Simulation summary

At the HSE06 level, Si on Al's site next to a vacancy of N in wurtzite AlN (P63mc) (charge -1, spin 1/2, about Cs symmetry, nucleus: Al with 4 N at 1.86 to 1.90 Å, 5.24 Å from the atom with the most spin, mean of 2 alike) (remark: the isotropic part lacks core polarization) shows a smallest-magnitude principal value of the ²⁷Al hyperfine tensor of 26.5 MHz, an aluminum-27 A-tensor principal value ranked second by magnitude of 26.7 MHz and a principal ²⁷Al hyperfine coupling of largest magnitude of 31.8 MHz.